Simulation summary

crystal	symmetry	method	result
tetragonal GeIn₂S	I-42d, tetragonal	r2SCAN+rVV10	minimum In–Ge interatomic distance 2.59 Å; minimum In–S interatomic distance 2.64 Å
tetragonal magnesium iridium platinum silicide Mg₂Ir₃PtSi₄	P-4m2, tetragonal	DFT-r2SCAN	optical dielectric constant (real part, 633 nm) -3.9; Im(ε) at 633 nm 22
monoclinic H₂O₈Se₂Zn	P2₁/c, monoclinic	DFT-r2SCAN	ΔE_hull 15 meV atom⁻¹; cohesive energy (E_coh) 3.50 eV/atom; crystallographic density D_x 3.70 g cm⁻³
monoclinic O₄RbSiY	P2₁/m, monoclinic	DFT-r2SCAN	4p-projected electron count per Rb site in the occupied bands 6.0; mean energy of the filled rubidium 4p states measured from the valence band edge -8.80 eV; 4d-projected electron count per Y site in the occupied bands 1.2; mean energy of the filled yttrium 4d states measured from the valence band edge -2.48 eV; 3p-projected electron count per Si site in the occupied bands 0.9; mean energy of the filled silicon 3p states measured from the valence band edge -3.49 eV
MgMnRh2	P4/mmm	DFT-r2SCAN	maximum spin moment within an atomic sphere 3.84 μ_B
thortveitite-type Ge₂O₇Sc₂	-	DFT-r2SCAN	3d-projected electron count per Sc site in the occupied bands 1.1; mean energy of the filled scandium 3d states measured from the valence band edge -2.36 eV; 4s-projected electron count per Ge site in the occupied bands 0.5; mean energy of the filled germanium 4s states measured from the valence band edge -6.81 eV; 4p-projected electron count per Ge site in the occupied bands 0.9; mean energy of the filled germanium 4p states measured from the valence band edge -3.75 eV
CsRbNbI6	C2	r2SCAN+rVV10 shifted to the HSE06 gap	n(589 nm) nearly ⊥ ab 2.28; RI at 589 nm (along b) 2.69; refractive index n at 4° from [100] (λ = 589 nm) 2.75
hexagonal barium copper silver phosphide Ba₂CuAgP₂	P-6m2, hexagonal	r2SCAN+rVV10	formation energy per atom -0.87 eV/atom
tetragonal lanthanum gallium oxide LaGaO₃	P4/mbm, tetragonal	DFT-r2SCAN	electron effective mass in the ab plane 0.65 m₀; electron effective mass along c 0.60 m₀
monoclinic lithium manganese gallium oxide Li₂Mn₃GaO₈	C2/m, monoclinic	r2SCAN+U	pressure derivative of the band gap -5.1 meV/GPa; computed volume deformation potential of the band gap a_V 0.69 eV; d ln μ/d ln V of the magnetic moment μ 0.34; bulk modulus (K) 137 GPa
LiBa2IO6	Fm-3m	DFT-r2SCAN	Bader partial charge averaged over Li sites 0.93 e; Bader partial charge averaged over Ba sites 1.62 e; Bader partial charge averaged over I sites 3.59 e; Bader partial charge averaged over O sites -1.29 e
tetragonal praseodymium rhodium boride PrRh₄B₄	P4₂/nmc, tetragonal	DFT-r2SCAN	elastic modulus c11 430 GPa; elastic modulus c12 140 GPa; elastic modulus c13 145 GPa; elastic modulus c33 394 GPa; elastic modulus c44 72.2 GPa; elastic modulus c66 104 GPa